DFT results

compound & symmetry & system & functional & remark & defect formation energy [eV] \\
\hline
Pb7S5Se2 & P-1 & V(Pb)⁰ center (site 2 of 4), relative to the pure elements, supercell of 28 atoms & r2SCAN & doubtful & 2.4 \\
Sc4In2AlN7 & Cm & V(Sc)⁰ center (site 4 of 4), relative to the pure elements, supercell of 42 atoms & SevenNet-l3i5 (machine-learned potential) & - & 6.2 \\
ScNbPd14 & P4/mmm & V(Pd)⁰ center (site 5 of 5), relative to the pure elements, supercell of 32 atoms & PBEsol & - & 1.8 \\
MnFePt2Ni12 & P4/mmm & H(i)⁰ center, relative to the pure elements, supercell of 32 atoms & r2SCAN & doubtful: it includes the strain energy of another functional's geometry & 0.2 \\